Calculated properties

At the r²SCAN level, cubic molybdenum iron silicide MoFeSi [No. 216] (temp. 300 K) shows a frequency at 50% cumulative lattice thermal conductivity of 123 cm-1 and a frequency at 90% cumulative lattice thermal conductivity of 251 cm-1.
According to r²SCAN, CuPtGaO4 [Imma] (at 300 K) has a frequency at 50% cumulative lattice thermal conductivity of 53 cm-1 and a frequency at 90% cumulative lattice thermal conductivity of 181 cm-1.
At the r²SCAN level, Li3BS3 [Pnma] (at 300 K) shows a frequency at 50% cumulative lattice thermal conductivity of 49 cm-1 and a frequency at 90% cumulative lattice thermal conductivity of 118 cm-1.
According to r²SCAN, rhombohedral beryllium sulfide [No. 160] (temp. 300 K) has a frequency at 50% cumulative lattice thermal conductivity of 145 cm-1 and a frequency at 90% cumulative lattice thermal conductivity of 258 cm-1.
According to r²SCAN+U, monoclinic BaMo2(P2O7)2 [No. 15] (temp. 300 K) has a frequency at 50% cumulative lattice thermal conductivity of 60 cm-1 and a frequency at 90% cumulative lattice thermal conductivity of 219 cm-1.
According to r²SCAN, Ca5TaN5 [Pbcm] (at 600 K) has a frequency at 50% cumulative lattice thermal conductivity of 65 cm-1 and a frequency at 90% cumulative lattice thermal conductivity of 203 cm-1.
According to r²SCAN, cubic chromium [No. 223] (temp. 600 K) has a frequency at 50% cumulative lattice thermal conductivity of 174 cm-1 and a frequency at 90% cumulative lattice thermal conductivity of 270 cm-1.
At the r²SCAN level, monoclinic Sr3P3N7 [No. 13] (temp. 300 K) shows a frequency at 50% cumulative lattice thermal conductivity of 61 cm-1 and a frequency at 90% cumulative lattice thermal conductivity of 431 cm-1.